DFT results

amorphous InGaZnO4 surface at a coverage of 6.9 OH per nm², surface O atom (bonded to Ga, and to Zr of the adsorbate; 0.5 Å below the adsorbate-free surface's top heavy atom) beside the adsorbed product of the step O-Zr(NMe2)3* + H2O → O-Zr(NMe2)2(OH)* + HNMe2 (earlier: Zr(NMe2)4 binds at O-H and loses NMe2 as HNMe2), adsorbed at a surface density of 0.86 × 10¹⁴ per cm²; r2SCAN+rVV10 (remark: one small patch, and a learned potential made the glass; the surface is metastable, as it has a lower form; the product may have lower forms); bond length O-Ga 1.84 Å; bond length O-Zr (to the adsorbate) 1.93 Å
bare β-Ga2O3(010), surface O atom (bonded to Ga, and to W of the adsorbate; 0.7 Å above the adsorbate-free surface's top heavy atom) beside reacted WF6 (split into F5W (on Ga and O) and F (on Ga)), coverage 0.73 per nm²; r2SCAN+rVV10 (remark: the surface is metastable, as it has a lower form; other products may be lower); bond length O-Ga 1.89 Å; bond length O-W (to the adsorbate) 1.81 Å